- PbZr₈Ge₇O₃₂ (space group I-4), no spin: HSE mass per unit volume 6.38 g/cm^3
- Zn₄InGaO₇ (space group P6₃/mmc): r²SCAN mass per unit volume 6.06 g/cm^3, signed distance to the hull of all other phases (positive above) 13 meV atom⁻¹, cohesive energy E_c 4.15 eV/atom
- Y₁₂Bi₃VO₂₈ (space group C2/m), no spin: r2SCANh mass per unit volume 6.19 g/cm^3
- Ag₃Sn₂Si₃P₆ (space group I-43m): r2SCAN+rVV10 mass per unit volume 4.96 g/cm^3, signed distance to the hull of all other phases (positive above) -57 meV atom⁻¹, cohesive energy E_c 3.90 eV/atom
- Sc₅Hf₅Si₆ (space group Amm2): r2SCAN+rVV10 mass per unit volume 7.07 g/cm^3, signed distance to the hull of all other phases (positive above) 54 meV atom⁻¹, cohesive energy E_c 5.99 eV/atom, density of states at the Fermi level 0.71 per eV per atom
- YZrGa (space group P6₃/mmc): r²SCAN mass per unit volume 6.04 g/cm^3, signed distance to the hull of all other phases (positive above) 143 meV atom⁻¹, cohesive energy E_c 4.61 eV/atom, density of states at the Fermi level 0.47 per eV per atom
- YPt3P (space group P4mm): r²SCAN mass per unit volume 13.50 g/cm^3, signed distance to the hull of all other phases (positive above) -14 meV atom⁻¹, cohesive energy E_c 6.02 eV/atom, density of states at the Fermi level 0.40 per eV per atom
- Rh₃InSnSe₂ (space group R-3m): r2SCAN+rVV10 mass per unit volume 8.98 g/cm^3, signed distance to the hull of all other phases (positive above) 34 meV atom⁻¹, cohesive energy E_c 4.64 eV/atom, density of states at the Fermi level 0.20 per eV per atom
- ZnHfN₂ (space group Pna2₁): r²SCAN mass per unit volume 8.44 g/cm^3, signed distance to the hull of all other phases (positive above) 56 meV atom⁻¹, cohesive energy E_c 5.47 eV/atom
- K₂Cd₂O₃ (space group P2₁/c): r²SCAN mass per unit volume 4.58 g/cm^3, signed distance to the hull of all other phases (positive above) 0 meV atom⁻¹, cohesive energy E_c 3.05 eV/atom
- ErZnGe (space group P6₃/mmc): r²SCAN mass per unit volume 8.63 g/cm^3, signed distance to the hull of all other phases (positive above) 49 meV atom⁻¹, density of states at the Fermi level 0.43 per eV per atom
- Sc₄Bi₃Te (space group Pm-3m): r²SCAN mass per unit volume 7.25 g/cm^3, signed distance to the hull of all other phases (positive above) 17 meV atom⁻¹, cohesive energy E_c 4.11 eV/atom, density of states at the Fermi level 0.31 per eV per atom
- Li2GeTe3 (space group Cmc21): r2SCAN+rVV10 mass per unit volume 4.31 g/cm^3, signed distance to the hull of all other phases (positive above) 38 meV atom⁻¹, cohesive energy E_c 3.05 eV/atom
- Mg₂GaCr₃S₈ (space group R-3m): r2SCAN+rVV10 mass per unit volume 3.34 g/cm^3, signed distance to the hull of all other phases (positive above) 25 meV atom⁻¹, cohesive energy E_c 4.22 eV/atom
- IrIn31Sb32 (space group P-43m): r2SCAN+rVV10 mass per unit volume 5.77 g/cm^3, signed distance to the hull of all other phases (positive above) 39 meV atom⁻¹, cohesive energy E_c 2.97 eV/atom, density of states at the Fermi level 0.09 per eV per atom
- LaNiSb (space group P6₃/mmc): r²SCAN mass per unit volume 7.42 g/cm^3, signed distance to the hull of all other phases (positive above) 55 meV atom⁻¹, cohesive energy E_c 4.68 eV/atom, density of states at the Fermi level 0.34 per eV per atom